hexagonal lanthanum oxide, Sr_La-Al_La associate, charge 0, spin 1/2, about C1 symmetry, nucleus: La with 7 O at 2.35 to 2.76 Å, 2.75 Å from the atom with the most spin; HSE06 (remark: a lower, rearranged state exists; the isotropic part lacks core polarization); smallest-magnitude principal value of the ¹³⁹La hyperfine tensor: -17.8 MHz; ¹³⁹La A-tensor principal component (intermediate in magnitude): -18.9 MHz; lanthanum-139 principal hyperfine constant Azz (largest in magnitude): -19.3 MHz